{"formula": "HfTi4N", "sg": "C2/c", "xc": "PBEsol", "theoretical band gap E_g [eV]": 0.0}
{"formula": "La2Ag3Al4Ge", "sg": "P-4m2", "xc": "HSEsol+SOC", "theoretical band gap E_g [eV]": 0.0}
{"formula": "Pd8TeSe", "sg": "C2", "xc": "HSE06", "theoretical band gap E_g [eV]": 0.0}
{"formula": "MoSi2-type Ti2Pd", "sg": "I4/mmm", "xc": "BEEF-vdW", "theoretical band gap E_g [eV]": 0.0}
{"formula": "CuAu-ordered CuInS2", "sg": "P-4m2", "case": "-1% uniaxial strain along [110]", "xc": "HSE06", "theoretical band gap E_g [eV]": 1.2, "experiment": "unstrained CuInS2 (chalcopyrite, I-42d): band gap = 1.5 eV"}
{"formula": "CaTiF6", "sg": "Fm-3m", "xc": "WC", "theoretical band gap E_g [eV]": 4.9}
{"formula": "YbBr2", "sg": "P-3m1", "xc": "r2SCAN+D3(BJ)", "remark": "doubtful: two programs disagree under rVV10", "theoretical band gap E_g [eV]": 1.0}
{"formula": "B1-MoN", "sg": "Fm-3m", "xc": "r2SCAN+SOC", "theoretical band gap E_g [eV]": 0.0, "experiment": "band gap = 0 eV (B1, a metal, no gap)"}
{"formula": "Y3Ru2Zn4", "sg": "C2/m", "xc": "HSEsol", "theoretical band gap E_g [eV]": 0.0}
{"formula": "HfNi4S4", "sg": "I-42m", "case": "(110) biaxial strain, ε_∥ = +1%, ε_⊥ = 0", "xc": "r2SCAN+rVV10", "theoretical band gap E_g [eV]": 0.0}
{"formula": "NbZrSe2Te2", "sg": "C2/m", "xc": "HSE06+D3(BJ)", "theoretical band gap E_g [eV]": 0.0}
{"formula": "PbCd3S4", "sg": "Pm", "xc": "HSE06", "remark": "doubtful: two programs disagree under PBEsol", "theoretical band gap E_g [eV]": 1.7}
{"formula": "Mg2SnGeS6", "sg": "R3", "xc": "HSE12s", "theoretical band gap E_g [eV]": 2.1}
{"formula": "AuCu2Al", "sg": "P4/mmm", "case": "fixed PdCu2Al cell", "xc": "SCAN+rVV10", "theoretical band gap E_g [eV]": 0.0}
{"formula": "Hf4Se7Te", "sg": "P3m1", "case": "-4.5% biaxial strain in the (0001) plane", "xc": "HSE06+D3(BJ)", "theoretical band gap E_g [eV]": 0.0}
{"formula": "Ba2MgS2Br2", "sg": "I4/mmm", "case": "+3.6% biaxial strain in the (001) plane", "xc": "WC", "theoretical band gap E_g [eV]": 2.7}